DFT results

Formula, Symmetry, Case, Method, Remark, Result, measured
monoclinic TiLa2SnO6, P21/c, -, HSE, -, calculated lowest direct bandgap 2.062 eV, -
tetragonal ZrSc2CdO, P4/mmm, -, MS2, -, cell volume per atom 17 Å³/atom, -
orthorhombic BaTeSeS, Pmm2, -, LDA, doubtful: it includes the strain energy of another functional's geometry, mixing enthalpy with respect to P4mm BaTeSe2 and P4mm BaTeS2 13.51 meV per atom, -
tetragonal Zn2Ta, I4/mmm, -, GGA-PBEsol, -, cell volume per atom 15 Å³/atom, -
In2TeS5, P1, -, GGA-PBEsol, -, Voigt–Reuss–Hill shear modulus 9.81 GPa; Hill Young's modulus E_H 25.12 GPa; ν_H 0.281; v_L (polycrystal) 2.878 km s⁻¹; isotropic aggregate V_S 1.589 km s⁻¹; elastic-constant Debye temperature T_D 174.3 K, -
Cs5AgCl4, I4/mmm, -, PET-MAD-S 1.6 (machine-learned potential), without LO-TO splitting, highest optical phonon frequency at Γ 140 cm-1, -
Sc2In3YN6, C2/m, -, HSE, -, calculated electronic band gap 3.1 eV, -
CdZn4S4Se, Imm2, -, r²SCAN, -, calculated lowest direct bandgap 2.054 eV, -
tetragonal Ni2PtMo, I4/mmm, -, GGA-PBEsol, without LO-TO splitting, highest optical phonon frequency at Γ 244 cm-1, -
cubic diamond (C), -, -2.4% [111] uniaxial strain, GGA-PBEsol, without LO-TO splitting, highest optical phonon frequency at Γ 1378 cm-1, "unstrained C (diamond, Fd-3m): highest zone-centre phonon 1332 cm⁻¹ (single crystal, T2g, Raman)"
tetragonal PdCoNb4Ti6, I4/mmm, under biaxial strain of +1% in the (110) plane, MS0, -, cell volume per atom 16 Å³/atom, -
triclinic CoAlCa2O5, P1, -, r²SCAN, not the ground state, ρ_calc 3.929 g/cm³; average nearest-neighbor distance ⟨d_NN⟩ 1.922 Å; lattice parameter along the a axis 5.207 Å; b 5.393 Å; lattice parameter c 8.274 Å; Al–neighbour distance averaged over the 4 closest atoms 1.828 Å, -